compound	space group	functional	result
MnFe2	P-3m1	PET-OMat-S (machine-learned potential)	Hill-averaged shear modulus GH 75.50 GPa; polycrystalline Young's modulus (Hill) 199.8 GPa; elastic stiffness coefficient c11 330.3 GPa; elastic stiffness coefficient c12 138.5 GPa; elastic stiffness coefficient c13 107.7 GPa; elastic stiffness coefficient c33 326.8 GPa
TiGe2O6	C2	MACE-MPA-0 (machine-learned potential)	Hill-averaged shear modulus GH 19.80 GPa; polycrystalline Young's modulus (Hill) 46.78 GPa; highest zone-center phonon frequency of the computed cell 862.0 cm-1; mixing energy relative to GeO2 and TiO2 in the P3121 structure -8.201 meV atom⁻¹
HfTi3N4Cl4	Cmm2	PET-OMAD-S+D3(BJ) (machine-learned potential)	Hill-averaged shear modulus GH 39.67 GPa; polycrystalline Young's modulus (Hill) 95.85 GPa
AlGaPAs	Pm	GFN1-xTB (tight binding)	Hill-averaged shear modulus GH 33.51 GPa; polycrystalline Young's modulus (Hill) 85.64 GPa; mixing energy relative to Al2PAs and Ga2PAs in the Pmn21 structure -38.61 meV atom⁻¹; Voigt-Reuss-Hill Poisson ratio ν_VRH 0.278; Vickers hardness HV from an empirical formula 5.060 GPa; polycrystalline longitudinal sound velocity 5.365 km s⁻¹
CdPb3Se4	Pm-3m	optB88-vdW	Hill-averaged shear modulus GH 25.32 GPa; polycrystalline Young's modulus (Hill) 64.41 GPa; Voigt-Reuss-Hill Poisson ratio ν_VRH 0.272; polycrystalline longitudinal sound velocity 3.301 km s⁻¹; S-wave velocity of the polycrystalline material 1.849 km s⁻¹; θD from the mean sound velocity 198.5 K
Cd2Zn4Se3Te3	P3m1	DFT-PBEsol	Hill-averaged shear modulus GH 20.56 GPa; polycrystalline Young's modulus (Hill) 54.54 GPa; elastic stiffness coefficient c11 81.06 GPa; elastic stiffness coefficient c12 40.59 GPa
TiNb3C2N2	P-6m2	PET-OMat-S (machine-learned potential)	Hill-averaged shear modulus GH 115.5 GPa; polycrystalline Young's modulus (Hill) 303.5 GPa; elastic stiffness coefficient c11 486.1 GPa; elastic stiffness coefficient c12 167.9 GPa; elastic stiffness coefficient c13 156.0 GPa; elastic stiffness coefficient c33 508.4 GPa
SrPbO3 (strontium metaplumbate)	Cmcm	MACE-MPA-0 (machine-learned potential)	Hill-averaged shear modulus GH 50.92 GPa; polycrystalline Young's modulus (Hill) 131.5 GPa; highest zone-center phonon frequency of the computed cell 567.5 cm-1
rhombohedral aluminium trifluoride	-	DFT-PBE	Hill-averaged shear modulus GH 57.24 GPa; polycrystalline Young's modulus (Hill) 112.9 GPa; elastic stiffness coefficient c11 103.8 GPa; elastic stiffness coefficient c12 -39.22 GPa; elastic stiffness coefficient c13 22.66 GPa; elastic stiffness coefficient c33 155.5 GPa
Hf2ZrTiN4	Pmmm	MACE-MPA-0 (machine-learned potential)	Hill-averaged shear modulus GH 133.6 GPa; polycrystalline Young's modulus (Hill) 344.1 GPa; Voigt-Reuss-Hill Poisson ratio ν_VRH 0.288
In4GaP2As3	Imm2	PET-MAD-S 1.6 (machine-learned potential)	Hill-averaged shear modulus GH 29.69 GPa; polycrystalline Young's modulus (Hill) 76.50 GPa; Voigt-Reuss-Hill Poisson ratio ν_VRH 0.288; Vickers hardness HV from an empirical formula 4.483 GPa; polycrystalline longitudinal sound velocity 4.393 km s⁻¹; S-wave velocity of the polycrystalline material 2.396 km s⁻¹
Zn6Te5Se	P-4m2	PET-OMAD-S (machine-learned potential)	Hill-averaged shear modulus GH 23.45 GPa; polycrystalline Young's modulus (Hill) 60.86 GPa; elastic stiffness coefficient c11 87.89 GPa; elastic stiffness coefficient c12 22.20 GPa; elastic stiffness coefficient c13 40.28 GPa; elastic stiffness coefficient c33 69.98 GPa
Pd5Ni	P-3m1	MEAM (force field)	Hill-averaged shear modulus GH 53.94 GPa; polycrystalline Young's modulus (Hill) 148.0 GPa; elastic stiffness coefficient c11 285.0 GPa; elastic stiffness coefficient c12 158.9 GPa; elastic stiffness coefficient c13 139.9 GPa; elastic stiffness coefficient c33 290.0 GPa
RhCuAl2	P4/mmm	PET-OMat-S (machine-learned potential)	Hill-averaged shear modulus GH 54.13 GPa; polycrystalline Young's modulus (Hill) 144.6 GPa; elastic stiffness coefficient c11 177.8 GPa; elastic stiffness coefficient c12 128.1 GPa; elastic stiffness coefficient c13 133.2 GPa; elastic stiffness coefficient c33 176.5 GPa
ordered Zn0.5Cd0.5O	P-4m2	MACE-MPA-0 (machine-learned potential)	Hill-averaged shear modulus GH 26.69 GPa; polycrystalline Young's modulus (Hill) 74.02 GPa; mixing energy relative to CdO and ZnO in the F-43m structure 17.43 meV atom⁻¹; Voigt-Reuss-Hill Poisson ratio ν_VRH 0.387; polycrystalline longitudinal sound velocity 4.907 km s⁻¹; S-wave velocity of the polycrystalline material 2.109 km s⁻¹
InAlGaN3	Cc	SevenNet-0 (machine-learned potential)	Hill-averaged shear modulus GH 82.75 GPa; polycrystalline Young's modulus (Hill) 213.0 GPa; highest zone-center phonon frequency of the computed cell 670.7 cm-1; mixing energy relative to InAl2N3 and InGa2N3 in the Cmc21 structure -4.163 meV atom⁻¹; Voigt-Reuss-Hill Poisson ratio ν_VRH 0.287; Vickers hardness HV from an empirical formula 12.49 GPa